Calculated properties

At the GGA-PBEsol level, the band of the O-H stretch of weakly hydrogen-bonded OH bonded to Si (one mode per cell) on α-cristobalite SiO2(101) with 2.4 OSiMe3 and 2.4 OH per nm² (1.6 nm² cell) (remark: one of several forms of this termination) shows a mean bond distance of the stretching bonds of 0.973 Å.